Task: estimate the DFT (PBEsol) result for neutral interstitial P (Pᵢ) in Ir5 P2 Y2 (No. 123) (pure-element reservoirs, 36-atom supercell).
Answer: formation energy E_f 3.33 eV

Q: What does hybrid DFT (HSE06) give for a neutral Ga-on-Al antisite defect (Ga_{Al}) (site 2 of 5) in Al5 As3 Ga1 P3 (No. 6) (pure-element reservoirs, 24-atom supercell) (remark: doubtful: it includes the strain energy of another functional's geometry)?
A: The formation energy E_f is 0.37 eV.

Task: estimate the DFT (PBEsol) result for a neutral Ag-on-Au antisite defect (Ag_{Au}) (site 4 of 5) in Ag1 Al1 Au14 (No. 123) (pure-element reservoirs, 32-atom supercell).
Answer: formation energy E_f -0.03 eV

Q: What does SOGGA give for a neutral Ti monovacancy (V_{Ti}) (site 2 of 5) in Ga3 Ti12 Zn1 (No. 123) (pure-element reservoirs, 32-atom supercell) (remark: doubtful: it includes the strain energy of another functional's geometry)?
A: The formation energy E_f is 2.12 eV.

Task: estimate the DFT (r2SCAN) result for a neutral Al-on-La antisite defect (Al_{La}) (next to 2 Al, 6 Ga and 4 La) in Al1 Ga3 La3 (No. 2) (pure-element reservoirs, 28-atom supercell).
Answer: formation energy E_f 1.28 eV

Task: estimate the HSE06+D3(BJ) result for a neutral W monovacancy (v_{W}) (next to 5 S and 1 Se) in ordered WVS₃.₅Se₀.₅ (No. 8) (pure-element reservoirs, 24-atom supercell) (remark: doubtful: it includes the strain energy of another functional's geometry).
Answer: formation energy E_f 6.59 eV

Task: estimate the hybrid DFT (HSE06) result for a neutral Pt monovacancy (V_{Pt}) in K2 Pt1 Te2 (No. 12) (pure-element reservoirs, 35-atom supercell) (remark: doubtful: it includes the strain energy of another functional's geometry).
Answer: formation energy E_f 2.78 eV

Q: What does MS0 give for neutral interstitial C (Cᵢ) in C1 Si15 (No. 35) (32-atom cell, Si-rich growth conditions) (remark: doubtful: it includes the strain energy of another functional's geometry)?
A: The formation energy E_f is 1.28 eV.

Task: estimate the r²SCAN+rVV10 result for a neutral Ga monovacancy (V_{Ga}) in Cu2 Ga1 Mn1 Se4 (No. 121) (pure-element reservoirs, 32-atom supercell) (remark: doubtful: it includes the strain energy of another functional's geometry).
Answer: formation energy E_f 3.24 eV

Q: What does PET-OMat-S+D3(BJ) (machine-learned potential) give for a neutral S vacancy in Zn4STe3 (Amm2) (32-atom cell, from the pure elements)?
A: The formation energy E_f is 3.67 eV.

Task: estimate the rMS-RPBEl result for a neutral Ge vacancy (site 6 of 6) in SnSi6CGe6 (P1) (28-atom cell, from the pure elements) (remark: doubtful: it includes the strain energy of another functional's geometry).
Answer: formation energy E_f 1.42 eV

Task: estimate the hybrid DFT (HSE06) result for a neutral Ni vacancy in Ir3Ni (Pmmm) (32-atom cell, Ir-rich) (remark: doubtful: it includes the strain energy of another functional's geometry).
Answer: formation energy E_f 1.87 eV

Q: What does hybrid DFT (HSE06) give for a neutral Co monovacancy (V_{Co}) (site 1 of 2) in Co3 Ru1 Si8 (No. 69) (pure-element reservoirs, 24-atom supercell) (remark: doubtful: it includes the strain energy of another functional's geometry)?
A: The formation energy E_f is 1.60 eV.

Q: What does SevenNet-l3i5 (machine-learned potential) give for a neutral F interstitial in Cs3NbO8 (I-42m) (24-atom cell, from the pure elements)?
A: The formation energy E_f is -2.05 eV.

Q: What does PET-MAD-S 1.6 (machine-learned potential) give for a neutral Pd vacancy (site 2 of 4) in Ba2Pd3As3 (Immm) (32-atom cell, from the pure elements)?
A: The formation energy E_f is 0.93 eV.

Task: estimate the r²SCAN+rVV10 result for a neutral Mn-on-Pt antisite defect (Mn_{Pt}) (next to 1 Mn and 11 Pt) in Mn1 Pt8 (No. 139) (27-atom cell, Pt-rich growth conditions) (remark: doubtful: it includes the strain energy of another functional's geometry).
Answer: formation energy E_f 0.70 eV

Q: What does r²SCAN+D3(BJ)-ATM give for a neutral Se monovacancy (V_{Se}) (site 3 of 4) in Hf3 S2 Se8 Sn2 (No. 164) (pure-element reservoirs, 45-atom supercell) (remark: doubtful: it includes the strain energy of another functional's geometry)?
A: The formation energy E_f is 4.00 eV.

Q: What does r²SCAN+SOC give for a neutral In-on-Al antisite defect (In_{Al}) in ordered Ag₃In₀.₅Al₀.₅ (No. 148) (pure-element reservoirs, 32-atom supercell)?
A: The formation energy E_f is -0.21 eV.

Q: What does r²SCAN+D3(BJ) give for a neutral Sc-on-Zr antisite defect (Sc_{Zr}) in Cu5 Sc4 Zr1 (No. 123) (pure-element reservoirs, 40-atom supercell) (remark: doubtful: it includes the strain energy of another functional's geometry)?
A: The formation energy E_f is -0.36 eV.

Q: What does DFT (r2SCAN) give for a neutral Te monovacancy (V_{Te}) (site 1 of 2) in Se3 Te4 Y8 Zn1 (No. 166) (pure-element reservoirs, 32-atom supercell)?
A: The formation energy E_f is 4.26 eV.

Q: What does DFT (PBEsol) give for a neutral Zn monovacancy (V_{Zn}) (site 5 of 5) in Ca2 Pd1 Zn7 (No. 115) (pure-element reservoirs, 30-atom supercell) (remark: doubtful)?
A: The formation energy E_f is 0.83 eV.

Task: estimate the hybrid DFT (HSE06) result for a neutral Ru vacancy in CaRu2Zn2B (P4/mmm) (24-atom cell, from the pure elements) (remark: doubtful: it includes the strain energy of another functional's geometry).
Answer: formation energy E_f 2.21 eV

Q: What does DFT (r2SCAN) give for a neutral N monovacancy (V_{N}) (site 2 of 3) in C1 Hf3 N2 (No. 123) (pure-element reservoirs, 48-atom supercell) (remark: doubtful)?
A: The formation energy E_f is 3.47 eV.

Task: estimate the PET-OMAD-S (machine-learned potential) result for a neutral Ag monovacancy (V_{Ag}) (5-fold site) in Ag4 Sr1 (No. 139) (25-atom cell, Ag-rich growth conditions).
Answer: formation energy E_f 0.62 eV

Q: What does DFT (r2SCAN) give for neutral interstitial La (Laᵢ) in ordered La₃GeTe₁.₅S₀.₅ (No. 2) (pure-element reservoirs, 36-atom supercell)?
A: The formation energy E_f is 3.51 eV.

Q: What does DFT (PBEsol) give for a neutral C vacancy (next to 6 Cr) in Ti2Cr2C3N (R-3m) (32-atom cell, from the pure elements) (remark: doubtful: the cells may be in different spin or electronic states, so their differences needn't come from the stated change)?
A: The formation energy E_f is -1.44 eV.

Task: estimate the PET-MAD-S 1.6 (machine-learned potential) result for a neutral Pb monovacancy (V_{Pb}) (site 1 of 6) in ordered PbSe₀.₃₇₅Te₀.₆₂₅ (No. 25) (pure-element reservoirs, 32-atom supercell).
Answer: formation energy E_f 0.95 eV

Task: estimate the DFT (r2SCAN) result for a neutral interstitial Cu atom (Cuᵢ) in C5 Ge2 Si5 Sn2 (No. 160) (pure-element reservoirs, 42-atom supercell).
Answer: formation energy E_f 1.92 eV

Task: estimate the hybrid DFT (HSE06) result for a neutral Cu monovacancy (V_{Cu}) in Cu2 In1 (No. 63) (36-atom cell, Cu-rich growth conditions) (remark: doubtful: it includes the strain energy of another functional's geometry).
Answer: formation energy E_f 0.51 eV

Q: What does SG4 give for a neutral Pd monovacancy (V_{Pd}) in Mg4 Pd2 Sr1 (No. 136) (pure-element reservoirs, 28-atom supercell) (remark: doubtful: it includes the strain energy of another functional's geometry)?
A: The formation energy E_f is 1.63 eV.

Task: estimate the DFT (r2SCAN) result for a neutral Ti-on-Ir antisite defect (Ti_{Ir}) in Cr1 Ir1 Ti2 (No. 123) (pure-element reservoirs, 32-atom supercell).
Answer: formation energy E_f 2.69 eV

Task: estimate the PET-OMat-S (machine-learned potential) result for a neutral Pt vacancy in RhPtGe (F-43m) (24-atom cell, from the pure elements).
Answer: formation energy E_f 1.58 eV